Computed values

AgHg2InS4 (space group I-42m)
functional: PET-MAD-S 1.6 (machine-learned potential)
shear modulus (VRH average): 11.25 GPa
VRH Young's modulus: 31.57 GPa
elastic tensor component C11: 62.23 GPa
elastic tensor component C12: 52.19 GPa
elastic tensor component C13: 50.14 GPa
elastic tensor component C33: 60.24 GPa

orthorhombic SnTi₂V (space group Ama2)
functional: MACE-MPA-0 (machine-learned potential)
shear modulus (VRH average): 42.68 GPa
VRH Young's modulus: 114.0 GPa
Poisson's ratio ν_H in the Hill approximation: 0.335
polycrystalline longitudinal sound velocity: 5.132 km/s
shear sound speed (polycrystalline): 2.555 km/s
θ_D from the mean sound velocity: 332.9 K

Au4Se4BrCl3 (space group P1)
functional: PET-OMAD-S+D3(BJ) (machine-learned potential)
shear modulus (VRH average): 10.07 GPa
VRH Young's modulus: 26.90 GPa
maximum zone-centre phonon frequency ω_max of the modelled cell: 340.4 cm-1
mixing enthalpy with respect to P1̄ AuSeCl and P1̄ AuSeBr: 0.924 meV/atom
Poisson's ratio ν_H in the Hill approximation: 0.336
polycrystalline longitudinal sound velocity: 2.352 km/s

cubic HfInIrPd (space group F4̄3m)
functional: PET-OMAD-S (machine-learned potential)
shear modulus (VRH average): 24.82 GPa
VRH Young's modulus: 71.13 GPa
elastic tensor component C11: 177.8 GPa
elastic tensor component C12: 177.5 GPa
elastic tensor component C44: 81.97 GPa
Poisson's ratio ν_H in the Hill approximation: 0.433